Crystal  Symmetry  Case  Functional  Remark  Transverse Lorentz-force magnetoresistance Δρ/ρ (mean over three axes, B × MFP = 100 T nm) [%]  Transverse Lorentz-force magnetoresistance Δρ/ρ (mean over three axes, B × MFP = 1000 T nm) [%]  Relative resistivity change from orbital motion in a longitudinal magnetic field, averaged over three axes at Bℓ = 100 T nm [%]  Relative resistivity change from orbital motion in a longitudinal magnetic field, averaged over three axes at Bℓ = 1000 T nm [%]
BaHg  Pm-3m  r2SCAN structure  PBEsol + Boltzmann transport with a constant mean free path  not checked against measurements  0.38  24  0.069  2.9
CaZn₂Si₂  I4/mmm  structure optimized with r2SCAN  LAK + Boltzmann transport with a constant mean free path  not checked against measurements  3.1  71  1.7  24
NiAs-type RhTe  -  structure optimized with r2SCAN  r²SCAN + spin-orbit coupling + Boltzmann transport with a constant mean free path  not checked against measurements  1.6  40  0.48  10
Pb₂BiAuTe₂S₃  Pmmn  after r2SCAN structural relaxation, unit cell with a < c < b  HSE06 + Boltzmann transport with a constant mean free path  not checked against measurements; without dispersion, so weakly bound layers or chains may lie too far apart  1.4  73  0.29  3.4
Rh8Zn5B4  Cmmm  r2SCAN structure, axes c < a < b  LAK + Boltzmann transport with a constant mean free path  not checked against measurements  3.0  69  1.6  28
La₄Si₄I₃  C2/m  r2SCAN-relaxed structure, b < c < a  r²SCAN + Boltzmann transport with a constant mean free path  not checked against measurements; without dispersion, so weakly bound layers or chains may lie too far apart  3.9  98  2.9  41
211 MAX phase V₂AlC  -  structure optimized with r2SCAN  HSE06 + Boltzmann transport with a constant mean free path  not checked against measurements  0.76  25  0.35  10
half-Heusler MgCuSb  F4̄3m  structure optimized with r2SCAN  r²SCAN + Boltzmann transport with a constant mean free path  not checked against measurements  2.6  100  1.6  24